crystal & space group & functional & calculated E$_{g}$ [eV] \\
\hline
Al$_{6}$MnGe$_{2}$ & P-62m & LDA & 0.00 \\